Computed values

W on Hf's site next to interstitial H in HfZrO4 (space group Pc) (polar orthorhombic phase, Hf and Zr in alternate (001) planes, charge -1, C1 symmetry, local vibrational mode: the 2nd highest of 3) was studied in DFT-r2SCAN, where its harmonic frequency ω equals 1485 cm-1 and its harmonic frequency with the defect's H replaced by D equals 1062 cm-1.

Within DFT-HSE06, Si self-diffusion along the Σ5 (310)[001] symmetric tilt grain boundary in diamond-cubic Si (defect charge 0) (remark: not checked against measurements; not relaxed in its magnetic state; a lower path may exist) is found to have a minimum activation energy over directions, referenced to bulk diffusion of -1.14 eV.

CdTe (F-43m) with P on 3.12% of the Te sites (4.5×10²⁰ cm⁻³) (periodic array of neutral dopants, at the undoped r2SCAN+rVV10 lattice, no spin-orbit coupling) was studied in DFT-r2SCAN (remark: not checked against measurements), where its E_VBM − E_F (pristine host, rigid bands, equal hole concentration) equals 0.126 eV and its D(E_F) for rigid bands of the pure host at matched hole density equals 5.4e+21 per eV per cm³.

Within HSE06 on r²SCAN geometries, an O atom (bonded to 2 In and 2 Ga; 2.80 Å from the defect) at an O vacancy (charge +2; the missing O was bonded to 2 In and 1 Ga; nearest metals In at 2.1 Å, Ga at 2.2 Å, In at 2.5 Å, In at 2.9 Å and In at 3.1 Å) in In-Ga-O in the amorphous phase (In:Ga at. ratio 1:2) (remark: such values missed their lab check; a learned potential made the glass; includes a lasting rearrangement of the glass) is found to have a nuclear quadrupole coupling constant C_Q of ¹⁷O of 3.35 MHz.

an extra Ir atom in organosilicate glass (SiCOH) with one methyl group to each Si (mean over cells' lowest sites) was studied in PBEsol on r²SCAN geometries (remark: not checked against measurements; the glass is a bond-switching model; inside a band), where its E(+2/+1) - E_VBM equals -0.94 eV.

The Al_{Si}-Va_{O} associate in zircon (ZrSiO4) (in the q = +1 charge state) was studied in DFT-r2SCAN (remark: such values missed their lab check, which had only other elements), where its initial-state shift in Zr 3d core-electron binding energy (ΔCEBE) from its perfect-crystal value, for a single atom 2.8 Å from the defect center equals 0.34 eV, its initial-state shift in Zr 3d core-electron binding energy (ΔCEBE) from its perfect-crystal value, for a single atom 3.3 Å from the defect center equals 0.07 eV and its initial-state shift in Zr 3d core-electron binding energy (ΔCEBE) from its perfect-crystal value, for a single atom 3.5 Å from the defect center equals 0.53 eV.

the transition state of the gas-phase protolysis Ru(acac)2(CO)2 + HCl → Ru(acac)Cl(CO)2 + Hacac (singlet path; Hacac: acetylacetone (enol), acac: acetylacetonate) was studied in ωB97X-V, where its forming H–O bond length equals 1.04 angstrom and its Mayer bond order (MBO) of the H–O bond being formed equals 0.71.

A Zn atom (bonded to 4 O; 3.34 Å from the defect) at interstitial H (charge -1; as H on metal; nearest metals In at 1.8 Å, Zn at 1.9 Å, Zn at 2.1 Å, In at 2.9 Å and In at 2.9 Å) in In-Zn-O in the amorphous phase (In:Zn at. ratio 1:2) was studied in DFT-r2SCAN (remark: not checked against measurements; a learned potential made the glass; usually not the lowest form at this charge; without the cell's charged background, about 0.2 eV higher per unit of positive charge; with the core hole its sign may differ), where its initial-state Zn 1s core-level binding energy shift relative to the Zn average in the defect-free film equals -0.02 eV and its initial-state Zn 1s core-level binding energy shift relative to the same atom in the defect-free structure equals -0.04 eV.

Within DFT-HSE06, the Mg_{Si}-C_{i} associate in 4H-carborundum (4H polytype, charge +1, spin 1/2, on the quasi-cubic site of Si, about Cs symmetry, nucleus: C with 1 C at 1.52 Å and 3 Si at 1.91 to 1.95 Å, 1.52 Å from the atom with the most spin) is found to have a smallest-magnitude principal value of the ¹³C hyperfine tensor of -9.46 MHz, an intermediate-magnitude principal value of the ¹³C hyperfine tensor of -11.2 MHz, a principal ¹³C hyperfine coupling constant of largest magnitude of 11.3 MHz and a core contribution to A_iso(¹³C) of -5.36 MHz.

An O atom (neighbours Ga at 1.82 Å (which has 4 O), Ga at 1.91 Å (5 O), In at 2.17 Å (6 O)) in amorphous In-Ga-Zn oxide (In:Ga:Zn = 2:3:1) (defect-free, quenched sample 6, 1 eV broadening, energy scale calibrated to ZnO's measured peak) was studied in LAK with a full core hole on r²SCAN geometries (remark: not checked against measurements; a learned potential made the glass), where its cross section at the 1st of 2 maxima in the O K-edge NEXAFS spectrum equals 0.99 Mb and its cross section at the 2nd of 2 maxima in the O K-edge NEXAFS equals 0.99 Mb.

SiH3(NiPr2) adsorbed on hydroxylated wurtzite ZnO(0001), with 5.6 bridging OH per nm² (coverage 0.92 per nm², intact) was studied in r²SCAN+rVV10 (remark: not checked against measurements; the slab has an unscreened polarization field; at best metastable, as a reacted form is lower in r2SCAN+rVV10; a bond of the surface opens), where its ΔE_ads (negative means binding) equals -1.49 eV.

Within DFT-HSE06, the Ti_{In}-Va_{In} associate in c-diindium trioxide (In sites with 6 O ligands, mean bond length 2.18 Å, and 6 O ligands, mean bond length 2.19 Å, net spin moment 1 μB when the charge is -1 and 0 μB when it is -2, metastable geometry at charge -1) (remark: one charge is never the lowest (negative U); the host also self-traps holes; such energies were too low in their lab check) is found to have an E_em^vert (h⁺ capture, initial q = -2) of 0.55 eV.

Within one-shot HSE06 on r²SCAN+rVV10 orbitals and geometries, a free-standing (01-11) film of 6 cation layers cut from hexagonal (P-3m1) La2O3 (indexed on a 3.9 × 3.9 × 6.1 Å cell, 2×1 cell, with 2 × (O added as a peroxide) on each face per 55 Å² cell) (remark: not checked against measurements; the k-mesh can miss a band edge) is found to have an ionization energy averaged over both surfaces of 6.64 eV, an electron affinity referenced to the mean vacuum level of the two surfaces of 1.36 eV and a theoretical band gap (counting any surface states) of 5.28 eV.

An ordered monolayer of the amine C4H11N (R-NH2 → RNH2*, R = butyl) on pristine Rh(111) (packing density 5.36 molecules/nm², 1 per supercell) was studied in optB88-vdW on rev-vdW-DF2 geometries (remark: this kind of calculation missed its lab check; such changes were mostly too negative; noisy by about 0.05 eV), where its ΔΦ equals -3.35 eV.

The Ag_{In} defect in ZB indium monophosphide (total magnetic moment 1 μB for q = -1 and 0 μB for q = -2) was studied in DD-r²SCAN + one-dimensional multiphonon theory with HSE06 coupling (remark: from an extrapolated curve; other routes probably dominate; such values missed their lab check badly, and real capture can be far faster), where its hole trapping cross-section at 300 K, direct multiphonon mechanism, trap charge -2 before capture equals 1.8e-21 cm².

gaseous Hf(OEt) (name: ethoxohafnium) was studied in G0W0@ωB97X-D3(BJ)//ωB97X-D3(BJ) (remark: not checked against measurements), where its binding energy of occupied level 7, counted from the highest, with levels of like energy grouped equals 16.2 eV, its binding energy of occupied level 8, counted from the highest, with levels of like energy grouped equals 16.4 eV, its binding energy of occupied level 9, counted from the highest, with levels of like energy grouped equals 20.6 eV, its binding energy of occupied level 10, counted from the highest, with levels of like energy grouped equals 24.2 eV, its binding energy of occupied level 11, counted from the highest, with levels of like energy grouped equals 30.4 eV and its binding energy of occupied level 12, counted from the highest, with levels of like energy grouped equals 39.9 eV.

Interstitial H (charge +1; 0.5 Å into the amorphous Al2O3 from the interface; nearest its centre are H at 0.0 Å, O at 1.0 Å and O at 2.3 Å) in a stack of β-Ga2O3(-201) capped with amorphous Al2O3 was studied in PBEsol on HSE06 geometries (remark: atoms' shifts narrowly missed their lab check; one small model of the interface; the glass has partly ordered), where its change in initial-state O 1s binding energy caused by the defect at one atom 3.2 Å from its centre equals 0.26 eV, its change in initial-state O 1s binding energy caused by the defect at one atom 3.3 Å from its centre equals 0.35 eV, its change in initial-state Ga 2p binding energy caused by the defect at one atom 3.3 Å from its centre equals 0.35 eV and its change in initial-state O 1s binding energy caused by the defect at one atom 3.4 Å from its centre equals 0.50 eV.

Within DFT-r2SCAN, Ga vacancy near the interface of coherently strained Al0.25Ga0.75N on GaN(0001) (4.2 Å into the Al0.25Ga0.75N from interface 1, the Ga face, (0001), of GaN against Al0.25Ga0.75N) (remark: one site in one model; a metastable level in HSE06; a broken-symmetry spin state; the same calculation in HSE06 missed its lab check) is found to have an ε(+1/0) − E_VBM, GaN of 0.02 eV.

SiI3CH2CHCH2* dissociation to CH2CHCH2* and SiI3* on the mixed Ni/Si termination of NiSi(010) (b < a < c setting) was studied in harmonic transition-state theory on r²SCAN+rVV10//rev-vdW-DF2 (remark: the same calculation in rev-vdW-DF2 missed its lab check on barriers; only an estimate, as no saddle converged), where its log10 of the rate constant of the forward reaction in s⁻¹ at 200 °C equals 6.2, its log10 of the rate constant of the forward reaction in s⁻¹ at 300 °C equals 7.6, its log10 of the rate constant of the forward reaction in s⁻¹ at 400 °C equals 8.6 and its reactive sticking coefficient at 300 °C (log10) equals 0.0.

Within HSE06 on r²SCAN+rVV10 geometries, NaCl-type AlN with 8.33% B and 8.33% La substitution on the cation sublattice (zero external stress, random alloy modelled by one Al40B4La4N48 SQS) (remark: this method missed its lab check) is found to have a theoretical band gap (counting any defect levels) of 4.03 eV.

an unsaturated bond on a Ga atom bonded to three As atoms, close to the interface of Al2O3 on In0.5Ga0.5As(110) (1.2 Å into the In0.5Ga0.5As from interface 1, the upper (110) face of In0.5Ga0.5As against Al2O3, total charge 0, reaction: Ga• + H2 → Ga-H + H) was studied in r²SCAN+rVV10 + transition-state theory with a kT/h prefactor (remark: one path at one site in one model; the released atom ends up bonded, not free; not checked against measurements), where its log10(k_f/s⁻¹) with zero-point energy correction at 125 °C equals 7.1 and its log10(k_f/s⁻¹) with zero-point energy correction at 400 °C equals 9.7.

The Mn_{Mg} defect in ordered Mg0.75Cd0.25Te (space group P-43m) (ordered phase of the alloy) was studied in r²SCAN+rVV10, where its number of unpaired electrons (q = +1) equals 4, its number of unpaired electrons (q = 0) equals 5, its μ_Mn in the PAW sphere at defect charge state q = +1 equals 4.18 Bohr magnetons and its μ_Mn in the PAW sphere at defect charge state q = 0 equals 4.40 Bohr magnetons.

The band of the O-H stretch of weakly hydrogen-bonded OH bonded to Ti (2 modes per cell) on hydroxylated anatase TiO2(001), with 4.7 terminal OH per nm² (cell covering 1.3 square nanometres) was studied in r²SCAN+rVV10 (remark: the real surface's full reconstruction is left out), where its mean bond length ⟨r⟩ of the stretching bonds equals 0.976 angstrom, its Cartesian harmonic force constant k coupling the two atoms along their bond equals 44.2 eV/Å² and its H-bond length d(H···O) equals 2.23 angstrom.

Within HISS, Sb on Si's site in Si2N2O (space group Cmc21) (net spin 0 μB at charge -1 and 1 μB at charge -2) (remark: one charge is never the lowest (negative U); the same atoms are lower as another defect; such barriers missed their lab check, and real ones can be far lower) is found to have a classical barrier to electron trapping by the defect in charge state -1, from configuration-coordinate curves of 0.16 eV and a Marcus electron-capture barrier, q = -1 of 0.10 eV.

Within HSE06 ΔSCF on r²SCAN+rVV10 geometries, an N atom (in a molecule with no bond to the surface; bonded to 2 C) of intact adsorbed 1,2,4-triazole on α-cristobalite SiO2(101) with 2.4 OSiMe3 and 2.4 OH per nm² (coverage 0.61 per nm²) (remark: not checked against measurements; one of several forms of this termination) is found to have a core-level N 1s binding-energy shift (relative to N bonded to 2 C in gaseous triazole) of -0.97 eV.

The F_{O}-La_{Hf} associate in hafnium(IV) silicate (space group I4_1/amd) (charge -1, spin 1/2, about Cs symmetry, nucleus: Si with 4 O at 1.64 to 1.68 Å, 2.87 Å from the atom with the most spin) was studied in r²SCAN on HSE06 geometries (remark: this charge is never the stable one), where its Voronoi spin population of the atom equals 0.120 electrons.

Within r²SCAN ΔSCF on r²SCAN+rVV10 geometries, a C atom (in C5H7O2, which has no bond to the surface; bonded to O and 2 C; one of 2 alike) of reacted acetylacetone (enol) (split into C5H7O2 (with no bond to the surface) and H (on O)) on hydroxyl-covered MgO(111) bearing 13.1 bridge-bonded OH per nm² (adsorbed at an areal density of 1.09/nm²) (remark: other products may be lower; less sure, as electrons probably drifted into a level that the hole pulls down) is found to have a C 1s binding energy (referenced to the vacuum level of the adsorbate-free surface, calibrated to one measured line) of 290.18 eV.

SiH3N(CH3)2 on tetragonal MoSi2(112), Si-terminated, precovered with N(CH3)2 (4.0 nm⁻²) (1.24 nm² of surface per periodic cell) was studied in RPBE//rev-vdW-DF2 (remark: the same calculation in rev-vdW-DF2 missed its lab check on clean surfaces; it binds differently on the clean surface), where its adsorption energy penalty vs. the clean surface (positive = weaker binding) equals 0.48 eV.

Within RPBE on rescaled rev-vdW-DF2 geometries, subsurface interstitial F under the Mo(100) surface (1.3 F atoms/nm², most stable site 2.15 to 4.3 Å deep) (remark: the same calculation in rev-vdW-DF2 missed its lab check on pure metals) is found to have an E_abs of F (gas ref. HF − 0.5 H2, exothermic negative) of 4.57 eV and an E − E(F on surface) of 6.01 eV.

Within DFT-r2SCAN, CaO (space group Fm-3m) (in shear on (001) along [110], other stresses relaxed) is found to have a true (Cauchy) shear stress when sheared by 1.4% of 1.11 GPa, a true (Cauchy) shear stress when sheared by 3.5% of 2.77 GPa, a true (Cauchy) shear stress when sheared by 7% of 5.42 GPa, a true (Cauchy) shear stress when sheared by 10.5% of 7.85 GPa, a true (Cauchy) shear stress when sheared by 14% of 9.95 GPa and a true (Cauchy) shear stress when sheared by 17.5% of 11.6 GPa.

Within PBEsol on r²SCAN geometries, Si on Ru's site (in the electrode's outer plane; nearest its centre are Si at 0.0 Å, Ru at 2.5 Å and Ru at 2.5 Å) in a stack of amorphous SiO2 layer between (0001)-oriented ruthenium electrodes with an additional 1.1 oxygen atoms per square nanometre (remark: atoms' shifts narrowly missed their lab check; one small model of the interface) is found to have an average initial-state Ru 3d BE shift due to the defect for the 2 atoms in the lower-valued of 2 groups 2.8 Å from its center of -0.08 eV, a defect-induced Ru 3d BE shift without final-state effects (one atom 2.8 Å from the defect center, higher signed value of the 2 site types there) of 0.17 eV, a change in initial-state O 1s binding energy caused by the defect at one atom 3.2 Å from its centre of -1.07 eV, a change in initial-state O 1s binding energy caused by the defect at one atom 3.5 Å from its centre of -0.10 eV, a change in initial-state Ru 3d binding energy caused by the defect at one atom 3.5 Å from its centre of -0.03 eV and a defect-induced Ru 3d XPS binding energy shift in the initial-state approximation, averaged over 2 atoms located 3.7 Å from the center of the defect of -0.05 eV.

*CH3NHC → *CH2NHC + *H on the Co/Si-terminated CoSi2(110) facet was studied in harmonic transition-state theory on RPBE//rev-vdW-DF2, where its log10 of the rate constant of the forward reaction in s⁻¹ at 200 °C equals -2.0, its log10 of the rate constant of the forward reaction in s⁻¹ at 300 °C equals 0.4, its log10 of the rate constant of the forward reaction in s⁻¹ at 400 °C equals 2.2 and its base-10 logarithm of the per-site reverse rate constant in s⁻¹ at 300 °C and unit coverages equals 5.8.